Calculations on Eu2O12S3 (space group C2, no. 5) with r²SCAN yield a largest site-resolved magnetic moment of 5.97 μ_B, a spontaneous magnetization of 0.45 T and a FM stabilisation energy against the most favourable competing order of 2 meV per magnetic atom.
Calculations on As2Fe2O7 (space group C2, no. 5) with r²SCAN+U yield a crystallographic density Dx of 4.61 g/cc and an E_compound − E_competing phases of 20 meV per atom.
With r²SCAN, we obtain for BiF6K (space group Fm-3m, no. 225) a crystallographic density Dx of 3.03 g/cc, an E_compound − E_competing phases of 22 meV per atom and an E_coh per atom of 3.42 eV/atom.
With r²SCAN, we obtain for PRuV (space group Pnma, no. 62) (NM calculation) a shear modulus G of 101 GPa and a Young's modulus of elasticity of 269 GPa.